Simulation summary

monoclinic ZrLa2CaAs4 (No. 10)
functional: r2SCAN+rVV10
electrons per atom (filled shells, La 5d): 2.0
electrons per atom (filled shells, La 4f): 0.2
band centre from the Fermi level (filled shells, La 4f): -1.32 eV
electrons per atom (filled shells, Zr 4d): 2.7
electrons per atom (filled shells, As 4s): 1.6
band centre from the Fermi level (filled shells, As 4s): -9.94 eV